DFT results

crystal & space group & case & functional & Bader charge of one Si atom 2.3 Å from the defect center [e] & q$_{Bader}$(Si) averaged over 2 atoms 2.4 Å from the defect center [e] & q$_{Bader}$(C) averaged over 3 atoms 2.7 Å from the defect center [e] & Bader charge of one C atom 2.8 Å from the defect center [e] & q$_{Bader}$(C) averaged over 2 atoms 3.1 Å from the defect center [e] & q$_{Bader}$(C) averaged over 2 atoms 3.2 Å from the defect center [e] \\
\hline
4H-silicon carbide & P6$_3$mc, No. 186 & scandium-oxygen pair (Sc$_{Si}$–O$_{C}$), 4H polytype, charge +1, on the C site with 4 Si at 1.88 to 1.90 Å and the Si site with 4 C at 1.88 to 1.89 Å & r2SCAN & 2.76 & 2.77 & -2.61 & -2.70 & -2.72 & -2.73 \\